DFT results

When a Bi-on-S substitution in cubic zinc(II) sulfide (1 out of 16) is calculated with HSE06 (remark: doubtful: it includes the strain energy of another functional's geometry), the substitutional energy is 4.3 eV.

We ran PBEsol on an In-on-Sn substitution in SnGe6Se3Te4 (No. 8) (1 out of 4) and found that its substitutional energy is 0.1 eV.

We ran r2SCAN on a Li-on-Ag substitution in Zr2AgSe4 (No. 141) (1 out of 4) and found that its substitutional energy is -2.1 eV.

We ran vdW-DF on a Sb-on-W substitution in barium tungstate (BaWO4) (No. 15) (1 out of 4) (remark: doubtful: it includes the strain energy of another functional's geometry) and found that its substitutional energy is 7.9 eV.